Crystal; Symmetry; Method; Formation energy per atom [eV/atom]
NaLa₂TlTe₄; #10; HSE06; -1.5
WNbS₄; #187; rVV10; -1.0